detailed balance with unit sticking on rev-vdW-DF2 predicts that Al(CH3)Cl2 adsorbed on Al-terminated NiAl(100) (remark: this method missed its lab check on binding energies) has a log₁₀ of the desorption rate coefficient in s⁻¹ at 200 °C of -9.4, a log₁₀ of the desorption rate coefficient in s⁻¹ at 300 °C of -4.8 and a log₁₀ of the desorption rate coefficient in s⁻¹ at 400 °C of -1.6. HISS + transition-state theory with r2SCAN prefactors gives interstitial O in loosely packed, low-density amorphous InGaZnO4 (4.75 g/cm³) (avg. over sites) (remark: a learned potential made the glass; not checked against measurements; a lower hop is often missed) a lg of the lowest-barrier migration-hop rate of the surplus oxide ion in s⁻¹, charge -2, at 100 °C of 2.4, a lg of the lowest-barrier migration-hop rate of the surplus oxide ion in s⁻¹, charge -2, at 250 °C of 5.4 and a lg of the lowest-barrier migration-hop rate of the surplus oxide ion in s⁻¹, charge -2, at 400 °C of 7.1. r2SCAN+rVV10//rev-vdW-DF2 predicts that Ir–hfac bond cleavage on Ir(100) (Ir(hfac)(CO)2* → Ir(CO)2* + hfac*) (hfac: hexafluoroacetylacetonate) (remark: the same calculation in rev-vdW-DF2 missed its lab check; the barrier may be too low, as DFT didn't follow the whole path; it probably has a faster way to split) has a forward activation barrier from the adsorbed reactant of 1.06 eV and a transition-state level on the energy profile, with the gas-phase reactant as zero of -3.18 eV. r2SCAN+rVV10 predicts that wz-Al0.75Sc0.25N containing substitutional C and O at anion-site fractions of 2.08% and 2.08%, respectively (zero external stress, single Al36Sc12CN46O SQS cell, lowest-lying free (unconstrained) switching path found, 48-f.u. cell) (remark: not checked against measurements) has a ferroelectric switching energy barrier of 69.0 meV per formula unit. rev-vdW-DF2 gives the band of the skeletal bend at C bonded to O and Ru (mixed with the antisymmetric Ru-C stretch of C bonded to O and Ru; skeletal bend at Ru bonded to six C and N; the lower in wavenumber of 2 such; one mode per cell) at the reacting site after the step Ru(chd)(CO)3 → Ru(chd)(CO)2* + CO (chd = 1,3-cyclohexadiene) on (0001) face of beta-Si3N4 carrying 6.0 NH2 sites and 6.0 NH sites per nm² (cell area 1.5 nm²) (remark: such values missed their lab check in r2SCAN+rVV10; the product may have lower forms) a harmonic frequency of 438 cm^-1. G0W0@ωB97X-D3(BJ)//ωB97X-D3(BJ) gives gaseous SH(OMe) (name: hydrido(methoxo)sulfur) a binding energy of occupied level 7 counted down from the HOMO, degenerate levels counted once of 17.1 eV. LAK on r2SCAN geometries predicts that an O atom (bonded to 3 In and 1 Zn; 2.93 Å from the defect) at interstitial H (charge +1; as a hydroxyl; nearest metals Zn at 2.3 Å, Zn at 2.4 Å, In at 2.5 Å, Zn at 2.5 Å and Zn at 2.6 Å) in a-InZnO (In:Zn = 1:2) (remark: such values missed their lab check; a learned potential made the glass; the sign means little, as η is near 1) has a C_Q(¹⁷O) of 2.06 MHz. ωB97M-V//ωB97X-D3(BJ) gives the gas-phase protolysis Sn(CH3)4 + N2H4 → Sn(NH2NH)(CH3)3 + CH4 (remark: this method missed its lab check on activation energies) a ΔH‡ (298 K, singlet path, vs. separated reactants) of 165.8 kJ mol⁻¹. LAK on r2SCAN geometries predicts that Ga-doped InSb (F-43m, 4.5×10²⁰ cm⁻³, 3.12% of In sites substituted) (ordered neutral dopants, r2SCAN+rVV10 lattice parameters of the pristine host, spin-orbit coupling neglected) (remark: not checked against measurements) has a ΔE_V on doping (host-core aligned) of -0.006 eV, a spectral weight retained by the valence band edge of 99 %, a VBM weight on Ga of 0.4 %, a doping-induced conduction band edge shift (aligned at the host cores) of -0.051 eV, a spectral weight retained by the conduction band edge of 98 % and a percentage contribution of gallium to the conduction band minimum (CBM) of 2.6 %. ωB97M-V/SMD//B3LYP-D4 gives F⁻-induced Si–Ge bond scission in the SiGe model cluster Si(GeH3)(OH)2-GeH3 in water (plus 6 explicit H2O, etchant conc. 1 M, proceeding associatively) (remark: this method missed its lab check; ωB97M-V's barriers for Ge and SiGe are far above those from measured etch rates) a Gibbs energy of activation at 25 °C taken as the largest increase from the reactants or any preceding minimum of 28.7 kJ mol⁻¹, a log10(k_Eyring/s⁻¹) per bond at 25 °C with 1 mol/L etchant of 7.8 and a dilute-limit log k at 25 °C (k = second-order Eyring rate constant per bond in M⁻¹ s⁻¹) of 7.8. ωB97M-V/SMD//B3LYP-D4 gives the intermediate in the aqueous cleavage of the Ge-Ge bond of Ge(GeH3)(OH)2-GeH3 (a cluster model of germanium) by water (6 further explicit waters, in pure water, direct path with no adduct; at this point: with the bond broken and a new group on the center) an intrinsic atomic orbital (IAO) charge on the Ge center of 1.33 e and an IAO charge on the leaving Ge of -0.39 e. RPBE//rev-vdW-DF2 gives the reaction Si2H6* → SiH3SiH2* + H* on Si-terminated PtSi(011) (axes b < a < c) precovered with 3.8 CH3 per nm² (surface cell area 1.58 nm²) an activation energy of the reverse reaction from the separately adsorbed products of 1.56 eV and a transition-state destabilization relative to the clean surface, both energies referenced to the gas (positive = less stable) of 0.13 eV.